r²SCAN predicts that a neutral gold-site vacancy in La2Rh2Au (space group #127) (supercell of 30 atoms) has a mean outward shift of the defect site's first shell of neighbours of 0.302 Å and a largest shift of a host atom of 0.303 Å.
OFR2 gives tungsten substituting for scandium (15-fold site) in Sc5Si3 (space group #193) (1 in every 30 substituted) (remark: doubtful: it includes the strain energy of another functional's geometry) a substitution energy of 1.9 eV.
HSE gives ZrCu2Ga (space group #225) (remark: doubtful: it includes the strain energy of another functional's geometry) a formation energy of -0.4 eV/atom.
r2SCAN-L gives a (10-10) slab of Ca6AuSb2 (around 14 Å in thickness, indices relative to the ordered structure's axes, outermost Ca exchanged for Ba) a density of states within about 0.2 eV of the Fermi level of 0.547 states/eV per atom.
PET-OMAD-S (machine-learned potential) predicts that neutral antisite calcium on the gold sublattice in CaAu2Ge2 (space group #139) (relative to the pure elements, supercell of 25 atoms) has a formation energy of -0.3 eV.
PBEsol+DMFT gives LaRu (space group P63/mmc) a largest lasting moment of a d shell in the paramagnet of 0.080 μB, a largest instantaneous moment of a d shell of 1.498 μB and a mass enhancement of the quasiparticles of 1.109.
GGA-PBEsol gives AgBC4P3N (space group #160) a highest zone-centre vibration of the computed cell of 2285 cm⁻¹.
HSE03 predicts that PtNi2Cu3 (space group #8) has a theoretical band gap of 0.0 eV.
HSE predicts that a neutral Fe vacancy in K2FeGeTe4 (space group I-42m) (32-atom cell, from the pure elements) (remark: doubtful: it includes the strain energy of another functional's geometry) has a formation energy of 1.0 eV.
GGA-PBEsol gives a (10-10) slab of Ca2RhZn3 (roughly 9 angstroms thick, using the ordered phase's crystallographic axes) a work function of 2.7 eV.
HSE gives a 2D slab of RhGaSe3 an ionization potential of 6.1 eV.
GGA-PBEsol predicts that In3Ga4PAs6 (space group #8) has a formation energy of -0.3 eV/atom.
GGA-PBEsol gives a 2D slab of VTe5 (space group #63) (1 monolayer) a density of states within about 0.2 eV of the Fermi level of 0.227 states/eV per atom and a largest spin moment on one atom of 1.173 μB.
r²SCAN predicts that rhodium substituting for indium in CsCl-type PdIn (25% Rh doping) has a lattice constant a of 3.219 Å and a change in volume per atom of -4.292 %.
rMS-RPBEl gives a 2D slab of GaAlSe3 an electron affinity of 3.7 eV.
GAM gives Pt8Ni(100) surface (space group #139) (slab thickness = 8.2 Å) (remark: doubtful) a magnetic moment of 0.4 μB/atom.